Calculations on an F atom (in F5Mo; bonded to Mo, and to Al of the surface; one of 3 alike) of the adsorbed product of the step MoF6 → MoF5* + F* on bare α-Al2O3(0001) (coverage 0.73 per nm²) with r²SCAN ΔSCF on r²SCAN+rVV10 geometries (remark: not checked against measurements; the product may have lower forms; less sure, as electrons probably drifted into a level that the hole pulls down) yield a F 1s core-level shift (CLS) from the line of F bound to Mo in gas-phase MoF6 of -2.25 eV and an electronic relaxation part of the fluorine 1s XPS shift, referenced to F attached to Mo in MoF6 vapour of -0.62 eV. Calculations on an F atom (in F2Si; bonded to Si; one of 2 alike) of reacted SiF2 (turned into F2HOSi (with OH from the slab, on Si)) on α-cristobalite SiO2(101) with 4.9 single silanols per nm² (coverage 0.61 per nm²) with PBEsol ΔSCF on r²SCAN+rVV10 geometries (remark: not checked against measurements; other products may be lower) yield a F 1s core-level shift (CLS) from the line of F bound to Si in gas-phase SiF2 of -0.87 eV.